{"formula": "Rb2LiAgThO4", "sg": "No. 8", "xc": "HSE12", "remark": "doubtful: the cell and its end members may not have kept one structure", "energy of mixing from Rb2Li2ThO4 and Rb2Ag2ThO4 in the C2/m structure [meV/atom]": 27.43}